Computed values

gaseous SbH2Me, name: dihydrido(methyl)antimony / PBE0-D3(BJ)//ωB97X-D3(BJ) (remark: not checked against measurements) / vertical IP 9.17 eV / adiabatic ionization energy 8.65 eV